{"compound": "wurtzite aluminium nitride", "space_group": "No. 186", "system": "(Zn(Al)–H(i)) defect complex, net spin 1 μB at charge +1 and 0 μB at charge 0", "method": "r2SCAN meta-GGA", "remark": "one charge would lose its carrier to a band; such barriers missed their lab check, and real ones can be far lower", "Eb,p (classical, CC diagram, q = 0 before capture) [eV]": 0.19}
{"compound": "tetragonal strontium titanium trioxide", "system": "Ir(Ti), net spin 1 μB at charge 0 and 0 μB at charge -1", "method": "HISS", "remark": "depends on the cell's size; may include a distortion of the host itself; such barriers missed their lab check, and real ones can be far lower", "classical activation energy for electron capture at charge 0, from the CC diagram [eV]": 0.19, "Marcus electron-capture barrier, q = 0 [eV]": 0.18, "non-radiative hole-capture barrier by Marcus theory, starting from charge state -1 [eV]": 0.58}
{"compound": "carbon", "space_group": "No. 227", "system": "Cl(C), net spin 2 μB at charge +1 and 3 μB at charge 0", "method": "HISS", "remark": "the spin is unsure; from an extrapolated curve; such barriers missed their lab check, and real ones can be far lower", "classical activation energy for electron capture at charge +1, from the CC diagram [eV]": 1.33, "Eb,p (classical, CC diagram, q = 0 before capture) [eV]": 2.27}
{"compound": "bixbyite In2O3", "space_group": "Ia-3", "system": "Ag on In's site, on the In site with 6 O neighbours at a mean 2.19 Å, net spin 1 μB at charge +1 and 0 μB at charge 0, in a metastable form at charge +1", "method": "HISS", "remark": "the host also self-traps holes; from an extrapolated curve; such barriers missed their lab check, and real ones can be far lower", "Eb,p (classical, CC diagram, q = 0 before capture) [eV]": 0.01}